DFT results

Calculations on a Ga atom (bonded to 4 O; 3.33 Å from the defect) at an O vacancy (charge +2; the missing O was bonded to 1 In and 2 Ga; nearest metals Ga at 1.9 Å, Ga at 2.0 Å, In at 2.4 Å, Ga at 3.3 Å and Ga at 3.5 Å) in low-density amorphous InGaZnO₄ (4.75 g/cm³) with HSE06 on r2SCAN geometries (remark: such values missed their lab check; a learned potential made the glass) yield a C_Q(⁷¹Ga) of 7.3 MHz.